Calculations on CuP₂MoSe₆ (C2/m) with rev-vdW-DF2 yield a net magnetization of 0.02 Bohr magnetons per atom. With TASK, we obtain for MnTcF₆ (manganese technetium fluoride) (Fm-3m) (antiferromagnetic order between adjacent (111) planes) a net magnetization of 0.00 Bohr magnetons per atom.